Calculations on the pre-reaction adduct of MoO2Br2 and Si(OH)(CH3)(OSiH3)2 on the gas-phase pathway to MoO(OSi(CH3)(OSiH3)2)(OH)Br2 (singlet; second reactant: a molecular model of a silanol beside a methyl; surface modeled: a low-k organosilicate) with ωB97X-D3(BJ) yield a ΔS with respect to the free reactants at 298 K and 1 bar of -203.3 J/(mol K) and a q_Hirshfeld (first reactant fragment) of -0.04 e.

With ωB97M-V//r²SCAN+rVV10, we obtain for HF on the clean TiO2-terminated tetragonal SrTiO3(001) surface (coverage 0.83 per nm², reacted: split into F (on Ti) and H (on O), 1 F-H bond opened) (remark: not checked against measurements; the real surface's reconstruction is left out; other products may be lower) an E_ads for reactive adsorption from the gas phase (negative if exothermic) of -2.05 eV.